Computed values

1. PdSi (palladium monosilicide) in Pmmn: PBE mean density of states in a window of roughly ±0.4 eV centred on EF 0.217 states/eV per atom
2. Nb₃ReS₄Se₄ in P3m1, +2% (0001) biaxial strain: GFN1-xTB (tight binding) (remark: doubtful: it relaxed to a cell whose proportions differ from the given one's by over 8%) mean density of states in a window of roughly ±0.4 eV centred on EF 0.921 states/eV per atom, E_strain 4.892 meV atom⁻¹, average in-plane normal stress (+ tensile, − compressive) 2.062 GPa
3. vanadium dioxide(B) in C2/m: r2SCAN mean density of states in a window of roughly ±0.4 eV centred on EF 0.356 states/eV per atom, spin polarization near the Fermi level 99.98 %, largest on-site spin moment 1.227 μB
4. TiTa₅Ru₆ in P2/m, external pressure of 12 GPa: PBEsol mean density of states in a window of roughly ±0.4 eV centred on EF 0.580 states/eV per atom
5. Cr₂WHfN₄ in P3m1, -1% (0001) biaxial strain: PBE (remark: doubtful) mean density of states in a window of roughly ±0.4 eV centred on EF 0.520 states/eV per atom
6. ZrCrMnOs in I-4m2: LDA (remark: doubtful) mean density of states in a window of roughly ±0.4 eV centred on EF 1.249 states/eV per atom, spin polarization near the Fermi level 49.03 %, largest on-site spin moment 1.202 μB
7. WSi₃C₄ in P3m1, +2.25% biaxial strain in (0001), no Poisson relaxation: PBE mean density of states in a window of roughly ±0.4 eV centred on EF 0.197 states/eV per atom, E_strain 17.96 meV atom⁻¹, average in-plane normal stress (+ tensile, − compressive) 10.96 GPa
8. NbWV2O8 in Cmm2, -1.2% biaxial strain in the (100) plane: PBEsol mean density of states in a window of roughly ±0.4 eV centred on EF 0.437 states/eV per atom, spin polarization near the Fermi level 6.35 %, largest on-site spin moment 1.278 μB, E_strain 5.780 meV atom⁻¹, average in-plane normal stress (+ tensile, − compressive) -6.921 GPa
9. FeGe₂ (iron digermanide) in Fmmm: RPBE mean density of states in a window of roughly ±0.4 eV centred on EF 0.424 states/eV per atom, largest on-site spin moment 1.339 μB; vs observed: FeGe2 (I4/mcm): ordered moment = 1 μB (for Fe, 4.2 K, approximate)
10. Au₃Cu₃Sn₅Bi in P3m1, +2.4% biaxial strain in (0001), no Poisson relaxation: LDA mean density of states in a window of roughly ±0.4 eV centred on EF 0.380 states/eV per atom
11. V4S3Se3Te2 in Pm: LAK mean density of states in a window of roughly ±0.4 eV centred on EF 0.337 states/eV per atom, spin polarization near the Fermi level -27.10 %, largest on-site spin moment 1.039 μB
12. P (phosphorus) in Cmce: r²SCAN+D3(BJ) mean density of states in a window of roughly ±0.4 eV centred on EF 0.030 states/eV per atom
13. Pt2Hg2O7 in Fd-3m, +2% uniaxial strain along [001]: AM05 (remark: doubtful) mean density of states in a window of roughly ±0.4 eV centred on EF 0.508 states/eV per atom
14. TaWMo2Ge4Si4 in Imm2: PBEsol mean density of states in a window of roughly ±0.4 eV centred on EF 0.298 states/eV per atom
15. Pt3Bi2Se2 in I213, +1% uniaxial strain along [110]: PBE mean density of states in a window of roughly ±0.4 eV centred on EF 0.278 states/eV per atom, E_strain 0.225 meV atom⁻¹, uniaxial stress σ (positive in tension) 0.317 GPa
16. TaNb₄CrN₆ in P3m1, ε_[112̄0] = -0.8%, uniaxial: vdW-DF-cx mean density of states in a window of roughly ±0.4 eV centred on EF 0.297 states/eV per atom, E_strain 1.143 meV atom⁻¹, uniaxial stress σ (positive in tension) -4.513 GPa
17. NbW3S8 in P-6m2, +2% uniaxial strain along [0001]: PBE+D3(BJ) mean density of states in a window of roughly ±0.4 eV centred on EF 0.190 states/eV per atom, E_strain 1.146 meV atom⁻¹, uniaxial stress σ (positive in tension) 1.170 GPa
18. B₃N₂P in P6̄m2: vdW-DF mean density of states in a window of roughly ±0.4 eV centred on EF 0.192 states/eV per atom
19. CeH₃O₃ in P6₃/m: PBE (remark: doubtful) mean density of states in a window of roughly ±0.4 eV centred on EF 0.590 states/eV per atom, spin polarization near the Fermi level 97.41 %
20. HfMo₂N₃ in P6̄m2, -1.2% (0001) biaxial strain: PBEsol mean density of states in a window of roughly ±0.4 eV centred on EF 0.385 states/eV per atom, E_strain 6.034 meV atom⁻¹, average in-plane normal stress (+ tensile, − compressive) -7.672 GPa
21. Hf₄Ti₄Si₅ in Cmmm, +1.5% (001) biaxial strain: WC mean density of states in a window of roughly ±0.4 eV centred on EF 0.904 states/eV per atom
22. Zr₂SSe₃ in P3̄m1, keeping the Mo₂SSe₃ lattice: PBE mean density of states in a window of roughly ±0.4 eV centred on EF 0.733 states/eV per atom
23. HfTi₅N₆ in P2/m: LDA mean density of states in a window of roughly ±0.4 eV centred on EF 0.390 states/eV per atom
24. HfZr₅N₆ in P6̄m2, -1% (101̄0) biaxial strain: PBEsol mean density of states in a window of roughly ±0.4 eV centred on EF 0.255 states/eV per atom, E_strain 4.565 meV atom⁻¹, average in-plane normal stress (+ tensile, − compressive) -6.117 GPa
25. Ti₃WSi₈ in Amm2, keeping the Ti₃WAl₈ lattice: PBEsol mean density of states in a window of roughly ±0.4 eV centred on EF 0.696 states/eV per atom
26. Ta4Co6RhCu in Cm: PBE mean density of states in a window of roughly ±0.4 eV centred on EF 1.273 states/eV per atom, spin polarization near the Fermi level -8.47 %, largest on-site spin moment 0.910 μB
27. Ti₇IrSi₈ in Pm, -0.5% (001) biaxial strain: PBE mean density of states in a window of roughly ±0.4 eV centred on EF 0.489 states/eV per atom
28. Co₈Si₃Ge in Pm, +1.5% (001) biaxial strain: RPBE mean density of states in a window of roughly ±0.4 eV centred on EF 0.949 states/eV per atom, spin polarization near the Fermi level -21.33 %, largest on-site spin moment 0.718 μB
29. Hf₂TaNbC₄ in Imma, 62% unlike-species pairs, Imma ordering: PBE mean density of states in a window of roughly ±0.4 eV centred on EF 0.288 states/eV per atom, energy relative to the P2/m ordering 8.921 meV atom⁻¹
30. orthorhombic copper monoselenide, +0.8% (001) biaxial strain: PBEsol mean density of states in a window of roughly ±0.4 eV centred on EF 0.373 states/eV per atom, E_strain 1.148 meV atom⁻¹
31. simple cubic tin, initially R3̄m: PBEsol mean density of states in a window of roughly ±0.4 eV centred on EF 0.551 states/eV per atom
32. PtNiSi₂ in Pmc2₁: PBEsol mean density of states in a window of roughly ±0.4 eV centred on EF 0.264 states/eV per atom